Calculated properties

With r2SCAN, we obtain for tetragonal TaZnGa₂ in P4/mmm an electronic density of states near the Fermi level (within about 0.2 eV) of 0.463 states/eV per atom.
Calculations on FeSn2 in I4/mcm (+3% shear strain between [100] and [001]) with MVS yield an electronic density of states near the Fermi level (within about 0.2 eV) of 0.518 states/eV per atom, a spin polarization around the Fermi energy of -34.87 % and a largest on-site spin moment of 2.289 μ_B. Experimentally, unstrained FeSn2 (tetragonal, I4/mcm) has an ordered moment of 1.6 μB (for Fe, neutron diffraction).
With rev-vdW-DF2, we obtain for orthorhombic ordered TaSi₀.₅Ge₀.₅ in Pmmm an electronic density of states near the Fermi level (within about 0.2 eV) of 0.428 states/eV per atom and a mean Fermi velocity ⟨vF⟩ of 8.009 10⁵ m/s.
Calculations on orthorhombic Ta₄Au in Fmmm ((001) in-plane biaxial strain of -0.8%) with MS-B86bl yield an electronic density of states near the Fermi level (within about 0.2 eV) of 0.981 states/eV per atom.
With r2SCAN, we obtain for tetragonal Ti₄NiAg in P4/mmm ((110) plane strained biaxially by +2%, remaining dimensions unchanged) an electronic density of states near the Fermi level (within about 0.2 eV) of 0.709 states/eV per atom, an energy relative to the unstrained structure of 10.82 meV/atom and a mean in-plane normal stress in the tension-positive convention of 5.184 GPa.
Calculations on a 2D sheet of FeCoPI (+3% in-plane biaxial strain) with r2SCAN yield an electronic density of states near the Fermi level (within about 0.2 eV) of 0.714 states/eV per atom.
Calculations on orthorhombic PdNiPtSi₂ in Pmc2₁ ((100) in-plane biaxial strain of +1.2%) with rev-vdW-DF2 yield an electronic density of states near the Fermi level (within about 0.2 eV) of 0.168 states/eV per atom.
With PBEsol, we obtain for monoclinic Pt₂NiAg₃ in C2/m an electronic density of states near the Fermi level (within about 0.2 eV) of 0.624 states/eV per atom.
Calculations on tetragonal ErIrSi₃ in I4mm (+1.6% [001] uniaxial strain) with PBEsol yield an electronic density of states near the Fermi level (within about 0.2 eV) of 1.610 states/eV per atom, a spin polarization around the Fermi energy of -84.96 %, a largest on-site spin moment of 2.466 μ_B, an energy relative to the unstrained structure of 2.176 meV/atom and a longitudinal stress in uniaxial tension (+) or compression (−) of 2.706 GPa.
Calculations on AuPTe in Cm (+1.2% uniaxial strain along [010]) with HSE06 yield an electronic density of states near the Fermi level (within about 0.2 eV) of 0.211 states/eV per atom.
With PBEsol+SOC, we obtain for tetragonal Ta₂MnRu in P4/mmm an electronic density of states near the Fermi level (within about 0.2 eV) of 0.866 states/eV per atom, a largest on-site spin moment of 0.192 μ_B and a largest orbital moment magnitude on any atom of 0.001 μ_B.
With PBEsol, we obtain for Mo3Ir2 in P4/mmm an electronic density of states near the Fermi level (within about 0.2 eV) of 0.541 states/eV per atom.
Calculations on tetragonal InMnRh₂ in P4/mmm with WC yield an electronic density of states near the Fermi level (within about 0.2 eV) of 0.587 states/eV per atom, a mean Fermi velocity ⟨vF⟩ of 2.953 10⁵ m/s, a spin polarization around the Fermi energy of 46.82 %, a largest on-site spin moment of 3.546 μ_B, a magnetocrystalline anisotropy energy (MAE, easy axis positive) of 0.025 meV/atom and a magnetocrystalline anisotropy energy density (positive for an easy axis) of 0.269 MJ/m³.
With LDA, we obtain for cubic ReGe in P2₁3 an electronic density of states near the Fermi level (within about 0.2 eV) of 0.710 states/eV per atom.
Calculations on ScNi4Li in F-43m with LDA yield an electronic density of states near the Fermi level (within about 0.2 eV) of 0.891 states/eV per atom.
Calculations on tetragonal Ir₄HgTl₃ in P4/mmm with PBEsol (remark: doubtful) yield an electronic density of states near the Fermi level (within about 0.2 eV) of 0.499 states/eV per atom.
With r2SCAN+rVV10, we obtain for tetragonal Zr₂IrPd₃Si₄ in P4̄m2 an electronic density of states near the Fermi level (within about 0.2 eV) of 0.237 states/eV per atom.
Calculations on hexagonal ordered Ta₀.₅Nb₀.₅C in P6̄m2 (at p = 5 GPa) with mBEEF yield an electronic density of states near the Fermi level (within about 0.2 eV) of 0.365 states/eV per atom and a mean Fermi velocity ⟨vF⟩ of 4.728 10⁵ m/s.
Calculations on Ru2Ge in P63/mmc (on the lattice of Co2Ge) with PBEsol yield an electronic density of states near the Fermi level (within about 0.2 eV) of 1.049 states/eV per atom.
Calculations on orthorhombic Pd₃S in Cmcm (-1.5% [100] uniaxial strain) with r2SCAN+SOC yield an electronic density of states near the Fermi level (within about 0.2 eV) of 0.339 states/eV per atom.
Calculations on cubic Cr₃Ge in Fm3̄m ((111) in-plane biaxial strain of -1%) with r2SCAN+SOC yield an electronic density of states near the Fermi level (within about 0.2 eV) of 0.650 states/eV per atom, a largest on-site spin moment of 2.201 μ_B and a largest orbital moment magnitude on any atom of 0.013 μ_B.
Calculations on tetragonal Mg₄GaSn₅ in P4/mmm (+3% strain along [110], no Poisson relaxation) with r2SCAN yield an electronic density of states near the Fermi level (within about 0.2 eV) of 0.414 states/eV per atom, an energy relative to the unstrained structure of 3.763 meV/atom and a longitudinal stress in uniaxial tension (+) or compression (−) of 1.699 GPa.
Calculations on orthorhombic NbPd₂ in Immm ((001) in-plane biaxial strain of -1.2%) with r2SCAN+SOC yield an electronic density of states near the Fermi level (within about 0.2 eV) of 0.586 states/eV per atom, a mean Fermi velocity ⟨vF⟩ of 5.768 10⁵ m/s, an energy relative to the unstrained structure of 5.321 meV/atom and a mean in-plane normal stress in the tension-positive convention of -4.634 GPa.
Calculations on monoclinic In₃AlN₃Sb in Pm with PBEsol yield an electronic density of states near the Fermi level (within about 0.2 eV) of 0.197 states/eV per atom.